{"compound": "Co₂GaGe", "space_group": "Fm3̄m", "method": "PBEsol", "theoretical band gap E_g [eV]": 0.00}
{"compound": "Ba₂Zn₄AlGaCd₂", "space_group": "Amm2", "method": "HSE06", "mean atomic volume [Å3/atom]": 24.4}
{"compound": "NbAu", "space_group": "P4/mmm", "method": "HSE06", "mean atomic volume [Å3/atom]": 17.3}
{"compound": "MgHgPb₂As₃P", "space_group": "P1", "method": "LDA", "mean atomic volume [Å3/atom]": 28.2}
{"compound": "CuHg₂InSe₄", "space_group": "I4̄", "system": "(001) in-plane biaxial strain of +1%, no out-of-plane cell relaxation", "method": "PBEsol", "remark": "without LO-TO splitting", "highest phonon wavenumber at q = 0 (without LO–TO splitting) [cm-1]": 201}
{"compound": "Cd4MnSe2Te3", "space_group": "Imm2", "method": "r2SCAN0", "remark": "not the ground state", "largest on-site spin moment [μ_B]": 4.705}
{"compound": "CaAg₂Te₂", "space_group": "P3̄m1", "method": "PBEsol", "elastic tensor component C13 [GPa]": 36.09, "elastic tensor component C33 [GPa]": 74.57, "elastic tensor component C44 [GPa]": 9.62, "Poisson's ratio ν_H in the Hill approximation": 0.371, "longitudinal sound velocity v_l (polycrystalline) [km/s]": 3.277, "transverse elastic wave velocity in the polycrystal [km/s]": 1.483}
{"compound": "pyrochlore Sc₂Si₂O₇", "space_group": "Fd3̄m", "system": "(111) in-plane biaxial strain of -3%, no out-of-plane cell relaxation", "method": "r2SCAN", "static k value": 17.4}
{"compound": "RhAl3S6", "space_group": "R-3", "method": "r2SCAN+SOC", "formation energy from the elements [eV per atom]": -1.03}
{"compound": "AlIn4P4Sb", "space_group": "P1", "method": "PET-MAD-S 1.6 (machine-learned potential)", "formation energy from the elements [eV per atom]": -0.37}
{"compound": "ZrTa₂NbB₄", "space_group": "Pmm2", "method": "r2SCAN", "formation energy from the elements [eV per atom]": -0.83}
{"compound": "MgCdZnS₃", "space_group": "Imm2", "method": "PBEsol", "static k value": 8.4}
{"compound": "HfZrS₃Te", "space_group": "P3m1", "system": "(0001) plane strained biaxially by +0.75%", "method": "optB86b-vdW", "D(E) averaged from about 0.2 eV below to about 0.2 eV above E_F [states/eV per atom]": 0.239, "strain energy E_s [meV/atom]": 0.842, "average in-plane stress (σ_xx + σ_yy)/2 (tensile > 0) [GPa]": 0.862}
{"compound": "CaAgZnAl₂", "space_group": "Imm2", "method": "AM05", "mean atomic volume [Å3/atom]": 19.4}
{"compound": "TiAl2", "space_group": "Cmmm", "method": "EAM (force field)", "lowest Γ-point phonon frequency excluding acoustic modes (imaginary reported as negative) [cm-1]": 128.2}
{"compound": "K2NiF4-type Rb₂MgF₄", "space_group": "I4/mmm", "system": "+3% [100] uniaxial strain, lateral dimensions fixed", "method": "PBEsol", "remark": "without LO-TO splitting", "highest phonon wavenumber at q = 0 (without LO–TO splitting) [cm-1]": 424}
{"compound": "VTa2NbC4", "space_group": "Cmmm", "method": "r2SCAN", "D(E) averaged from about 0.2 eV below to about 0.2 eV above E_F [states/eV per atom]": 0.380}
{"compound": "Zr₂Sn₂PtS₁₀", "space_group": "P3̄m1", "method": "HSE06+D3(BJ)", "bulk modulus B [GPa]": 48}
{"compound": "ordered Sn₀.₅Si₂.₅N₄", "space_group": "Pm", "method": "PBEsol", "formation energy from the elements [eV per atom]": -0.89}
{"compound": "CdI2-type HfS₂", "system": "under 1.5 GPa pressure", "method": "PBEsol on HSE06 bands + spin-orbit coupling", "directionally averaged electron mobility at room temperature [cm²/(V s)]": 33.83, "electron mobility perpendicular to the c axis at room temperature [cm²/(V s)]": 43.30, "p-type carrier mobility at room temperature (orientational average) [cm²/(V s)]": 33.53, "hole mobility in the ab plane at room temperature [cm²/(V s)]": 13.82, "mobility of holes in the c direction at room temperature [cm²/(V s)]": 72.96}
{"compound": "PdCu₇", "space_group": "Fm3̄m", "method": "AM05", "formation energy from the elements [eV per atom]": -0.05}
{"compound": "Zr2Ti2Ru", "space_group": "R-3m", "method": "MACE-MPA-0 (machine-learned potential)", "bulk modulus B [GPa]": 130}
{"compound": "CdZn₅S₄Se₂", "space_group": "P3m1", "method": "PBEsol", "lowest Γ-point phonon frequency excluding acoustic modes (imaginary reported as negative) [cm-1]": 31.38, "direction-averaged optical dielectric constant": 6.577, "directionally averaged long-wavelength refractive index": 2.565}
{"compound": "Ag₃AuInSn", "space_group": "P3m1", "method": "r2SCAN+SOC", "D(E) averaged from about 0.2 eV below to about 0.2 eV above E_F [states/eV per atom]": 0.332}